Calculated properties

We ran r2SCAN with HSE06 band edges on a Si-for-As substitution (Si_As) in AlAs (aluminium arsenide) (remark: a further charge may be stable; this method missed its lab check) and found that its highest stable charge is 0.00 e and its lowest stable charge is -1 e. When a Zn-for-Zr substitution (Zn_Zr) in tetragonal zirconium oxide is calculated with r2SCAN with HSE06 band edges (remark: a further charge may be stable), the highest stable charge is 3 e and the lowest stable charge is -2 e. We ran hybrid DFT (HSE06) on Zr on Al's site in InAl7N8 (Cm) (an ordered alloy, on the 4b site with 4 N neighbours at a mean 1.90 Å) (remark: a further charge may be stable; this method missed its lab check) and found that its highest stable charge is 1 e and its lowest stable charge is 0.00 e. We ran DD-RSH-CAM on an As-for-N substitution (As_N) in sinoite (disilicon dinitride oxide) (remark: a charge may not be stable; the carriers may be the host's own; a further charge may be stable) and found that its highest stable charge is 4 e. We ran hybrid DFT (HSE06) on an Al-for-Si substitution (Al_Si) in beta-carborundum (remark: not checked against measurements) and found that its highest stable charge is 0.00 e and its lowest stable charge is -1 e. When a F interstitial (F_i) in rhombohedral barium titanium oxide is calculated with r2SCAN with HSE06 band edges (remark: a lower state may be missing; the guest may have taken a host atom's site), the highest stable charge is 2 e.